{"formula": "elementary step *Al(N(CH3)2)2F → *Al(N(CH3)2)2 + *F over the Al-terminated Ni2Al3 (10-11) facet", "xc": "rev-vdW-DF2", "dTS(Al-F), breaking bond [Å]": 3.33, "magnitude of the imaginary vibrational wavenumber at the saddle point, slab kept rigid [cm⁻¹]": 82, "ZPVE correction to the forward barrier height [eV]": -0.02}
{"formula": "reaction Al(C2H5)F2* → Al(C2H5)F* + F* on Al-terminated D023-ZrAl3(110)", "xc": "rev-vdW-DF2", "dTS(Al-F), breaking bond [Å]": 3.24, "magnitude of the imaginary vibrational wavenumber at the saddle point, slab kept rigid [cm⁻¹]": 83, "net Bader charge of the adsorbate at the transition state [e]": -1.44, "ZPVE correction to the forward barrier height [eV]": -0.02}